First-principles data

TaCoRh2 (space group No. 123) | r²SCAN | resistivity–mean free path product along the worst axis 13.5 ×10⁻¹⁶ Ω m² | spin polarisation of the current -26 %
Sr3InGaSi2 (space group Imm2) | r²SCAN | resistivity–mean free path product along the worst axis 298 ×10⁻¹⁶ Ω m²
Ni15Cu4Ga (space group No. 123) | r²SCAN | resistivity–mean free path product along the worst axis 12.4 ×10⁻¹⁶ Ω m² | spin polarisation of the current 39 %
MgAg4Zn4 (space group No. 139) | r²SCAN | resistivity–mean free path product along the worst axis 9.93 ×10⁻¹⁶ Ω m²